{"formula": "amorphous HfO2 film on amorphous InGaZnO4", "case": "O atom (bonded to 1 Ga at 1.84 Å and 2 In at 2.12 to 2.17 Å; 5.5 Å from the defect's centre; 3.4 Å into the amorphous InGaZnO4 from the other interface) at an O vacancy (charge 0; 6.5 Å into the amorphous InGaZnO4 from the interface) in a stack", "xc": "r2SCAN ΔSCF on HSE06 geometries", "remark": "atoms' shifts narrowly missed their lab check; one small model of the interface", "ΔBE(O 1s) vs. the interior mean of defect-free amorphous InGaZnO4 [eV]": -0.04}
{"formula": "rutile SnO2", "sg": "P42/mnm", "case": "In on Sn's site next to Sb on Sn's site, in its lowest form at each charge", "xc": "DD-r2SCAN", "remark": "the supercell may bias an open shell's anisotropy; not checked against measurements", "lowest of the three principal elastic dipole components, charge +1, Fermi level pinned to the VBM (positive = lattice dilation) [eV]": -2.7, "intermediate principal value of the elastic dipole tensor (positive = expansive) for charge state +1, Fermi level at the VBM [eV]": 4.3, "maximum eigenvalue of the elastic dipole tensor Pij for q = +1 and EF = E_VBM (positive = expansive) [eV]": 8.4}
{"formula": "reaction Ti(CH3)2Cp2* → Ti(CH2)(CH3)Cp2* + H* on Si-terminated C54-TiSi2(111) precovered with 8.8 Cl per nm²", "case": "supercell area of 1.82 nm²", "xc": "r2SCAN+rVV10//rev-vdW-DF2", "remark": "the same calculation in rev-vdW-DF2 missed its lab check on clean surfaces' barriers; the surface itself rearranges; the layer rearranges into a lower form than its reference; the barrier may be far too high, as the path may not begin at the reactant's lowest pose; counts from the reactant's rearranged layer; the top may be too high, as its layer is in a higher form than the reactant's; may include a further rebuilding of the surface; only an estimate, as no saddle converged", "transition-state energy relative to the adsorbed reactant [eV]": 3.22}
{"formula": "loss of one H atom from adsorbed CH3CH2I to the Ir(111) surface, leaving CH2CH2I* and H*, at a PF3 precoverage of 2.9 per nm²", "case": "supercell area of 1.03 nm²", "xc": "rev-vdW-DF2", "C–H distance in the transition state, breaking bond [angstrom]": 1.47, "imaginary frequency of the transition state (magnitude, rigid slab) [cm⁻¹]": 874, "q_ads(TS), net Bader charge [e]": 0.35, "zero-point energy correction to the forward activation energy [eV]": -0.15}
{"formula": "GeSe2 in the amorphous state", "case": "reaction Ge-Se + NH3 → Ge-NH2 + H-Se of one molecule with one Ge-Se bond, lowest among the bonds of this kind examined", "xc": "PBE0-D3(BJ) on r2SCAN+rVV10 geometries", "remark": "the same calculation in r2SCAN+rVV10 missed its lab check on reaction energies; a learned potential made the glass", "E(product) − E(empty glass) − E(free molecule) [eV]": 0.00}
{"formula": "clean Cu(111)", "case": "C atom (in C8H13Pt; bonded to 3 H and C) of the adsorbed product of the step Pt(MeCp)Me3 → Pt(MeCp)Me2* + Me*, 1.14 nm⁻² coverage", "xc": "r2SCAN on r2SCAN+rVV10 geometries", "remark": "the product may have lower forms", "ground-state Bader charge of C [e]": 0.03}
{"formula": "elementary step Ni(CO)* → Ni* + CO* on the Al-terminated NiAl(100) slab", "xc": "harmonic transition-state theory on optB88-vdW//rev-vdW-DF2", "remark": "the same calculation in rev-vdW-DF2 missed its lab check on barriers; the barrier may be too low, as DFT didn't follow the whole path", "log10(kf/s⁻¹) at 200 °C": 1.6, "log10(kf/s⁻¹) at 300 °C": 3.6, "log10(kf/s⁻¹) at 400 °C": 4.9, "log10(k_rev/s⁻¹) at 300 °C, per site at unit coverages": 5.9}
{"formula": "an Al vacancy near the interface of pseudomorphic Al0.5Ga0.5N on GaN(0001)", "case": "6.0 Å into the Al0.5Ga0.5N from interface 2, the N face, (000-1), of GaN against Al0.5Ga0.5N, at a site bonded to 4 N, Fermi level at the VBM of GaN, against fcc Al", "xc": "HISS", "remark": "one site in one model; a hybrid's energy for a metal is a doubtful reference; not checked against measurements", "formation energy (q = 0) [eV]": 10.04, "formation energy (q = -1) [eV]": 11.51, "formation energy (q = -2) [eV]": 13.54, "formation energy (q = -3) [eV]": 15.91}
{"formula": "non-crystalline Ga-Zn oxide of metal composition Ga:Zn = 1:1", "case": "Zn atom (bonded to 4 O at 1.93 to 2.09 Å), sample 7, generated by quenching, no defect introduced", "xc": "HSE06 on r2SCAN geometries", "remark": "such values missed their lab check; a learned potential made the glass", "zinc-67 quadrupolar coupling C_Q [MHz]": -15.7}
{"formula": "bare In0.5Ga0.5As(110)", "case": "surface Ga atom (bonded to 3 As, and to O of the adsorbate; 0.6 Å below the adsorbate-free surface's top heavy atom) beside intact adsorbed acetic acid, coverage 0.69 per nm²", "xc": "PBEsol ΔSCF on r2SCAN+rVV10 geometries", "remark": "its lab check passed, but had no case like this; the alloy is an ordered stand-in", "Ga 2p3/2 CLS relative to the substrate component [eV]": 0.13}
{"formula": "amorphous In-Ga-Zn-O (In:Ga:Zn = 4:1:1)", "case": "O atom (bonded to 3 In; to 3 In and 1 Zn without the defect; 2.77 Å from the defect) at two interstitial H from a split H2 (charge 0; as one H on metal and a hydroxyl; the metals nearest to either H are In at 1.8 Å, In at 2.6 Å, In at 2.6 Å, In at 2.6 Å and In at 2.7 Å)", "xc": "HSE06 on r2SCAN geometries", "remark": "such values missed their lab check; a learned potential made the glass", "¹⁷O quadrupole coupling C_Q (eQV_zz/h) [MHz]": 5.26}
{"formula": "the reaction SiH4* → SiH3* + H* on Co/Si-terminated CoSi(100) precovered with 1.3 iPr-amd per nm²", "case": "1.56 nm² cell, iPr-amd: N,N'-diisopropylacetamidinate", "xc": "RPBE//rev-vdW-DF2", "remark": "the saddle has no imaginary mode on a rigid slab; the saddle is mainly another motion than the bond's breaking", "Ea of the reverse step, with the products adsorbed apart as the reference [eV]": 0.51, "TS energy vs. gas-phase reactant [eV]": -0.24}